MgZnPt2S4 (P-4m2); r2SCAN+rVV10; formation enthalpy: -0.8 eV/atom
Ca2RuIn (C2/m, no. 12); r2SCAN meta-GGA; formation enthalpy: -0.2 eV/atom
CuV8O20 (C2, no. 5); r2SCAN meta-GGA; formation enthalpy: -2.4 eV/atom
Ti4Fe2Pd3Sn4 (P42/nmc); r2SCAN meta-GGA; formation enthalpy: -0.5 eV/atom
MoMnGa8 (Pm-3m, no. 221); r2SCAN meta-GGA; formation enthalpy: -0.2 eV/atom
Au2TiSi (Pmmm, no. 47); r2SCAN meta-GGA; formation enthalpy: -0.3 eV/atom
CoPd2HfO6 (C2/m, no. 12); r2SCAN+U; formation enthalpy: -1.7 eV/atom
Ru5B2 (P63/mmc); r2SCAN meta-GGA; formation enthalpy: 0.1 eV/atom